Simulation summary

Compound, Symmetry, Method, Remark, Result
GeSeS, #24, DFT (PBE), doubtful, hole mass (harmonic mean over directions) 0.496 m_e
BaH2GeO4, I-42d, LAK, doubtful, hole mass (harmonic mean over directions) 4.565 m_e
Al3In3SbAs4P, #8, BLYP, -, hole mass (harmonic mean over directions) 0.180 m_e
Li4NaAg3S4, #215, DFT (PBE), -, hole mass (harmonic mean over directions) 0.486 m_e; shear modulus (Hill average) 16.90 GPa; Young's modulus (Hill average) 45.25 GPa; highest zone-centre vibration of the computed cell 317.8 cm⁻¹; energy of mixing from LiAgS and LiNaS in the F-43m structure 2.081 meV/atom
Ba3SrIn4O10, #1, DFT (PBE), doubtful, hole mass (harmonic mean over directions) 0.774 m_e
GaAl2AsSb2, #44, PBE+D3(BJ), -, hole mass (harmonic mean over directions) 0.129 m_e
LaSH, P4/nmm, r2SCAN meta-GGA, -, hole mass (harmonic mean over directions) 0.504 m_e
Ba5Ta2Nb2O15, #164, vdW-DF, -, hole mass (harmonic mean over directions) 1.496 m_e
InGa2Al2PAs4, #8, DFT (PBE), -, hole mass (harmonic mean over directions) 0.132 m_e; energy of mixing from In3Al2PAs4 and Ga3Al2PAs4 in the Cm structure 7.721 meV/atom
CsRbAgSbCl6, #216, DFT (PBEsol), -, hole mass (harmonic mean over directions) 0.359 m_e; shear modulus (Hill average) 10.28 GPa; Young's modulus (Hill average) 27.77 GPa; highest zone-centre vibration of the computed cell 273.2 cm⁻¹; Poisson's ratio (Hill average) 0.351; longitudinal speed of sound in a polycrystal 3.453 km/s
Sn2Ge2Se2STe, Pm, DFT-LDA, doubtful: the gap is so narrow that the bands may be inverted, hole mass (harmonic mean over directions) 0.194 m_e
Cu2InAlO4, #166, DFT (PBEsol), doubtful, hole mass (harmonic mean over directions) 2.255 m_e